First-principles data

rSCAN gives SnGeO4 in Cmmm a formation energy of -1.87 eV per atom. PET-OMAD-S (machine-learned potential) gives Pb2SnS2Te in P-3m1 a formation energy of -0.44 eV per atom. DFT-r2SCAN predicts that Ca3BAsO3 in P63/mmc has a formation energy of -2.63 eV per atom. DFT-r2SCAN gives NiLaAs in P6<sub>3</sub>/mmc, #194 a formation energy of -1.18 eV per atom. PET-OMat-S (machine-learned potential) gives CaSrN<sub>2</sub>H in P-1, #2 a formation energy of -0.60 eV per atom. PET-OMAD-S (machine-learned potential) gives ordered Hg<sub>0.75</sub>Zn<sub>0.25</sub>Se<sub>0.5</sub>S<sub>0.25</sub>Te<sub>0.25</sub> in Cm, #8 a formation energy of -0.27 eV per atom. r2SCAN+SOC gives AgNa<sub>2</sub>F<sub>3</sub> in Immm, #71 a formation energy of -2.33 eV per atom. BLYP gives In<sub>2</sub>H<sub>2</sub>I<sub>3</sub>Br in Fmm2, #42 (remark: doubtful: it includes the strain energy of another functional's geometry) a formation energy of -0.33 eV per atom. DFT-PBEsol predicts that ZrHfSbN in P-6m2, #187 has a formation energy of -1.19 eV per atom. SCAN+rVV10 gives SnHf<sub>3</sub> in Pm-3n, #223 a formation energy of -0.31 eV per atom. DFT-PBEsol predicts that Li<sub>2</sub>KBN<sub>2</sub> in I4/mmm, #139 has a formation energy of -0.79 eV per atom. OFR2 gives Y<sub>2</sub>BaSe<sub>3</sub> in P-3m1, #164 a formation energy of -2.02 eV per atom.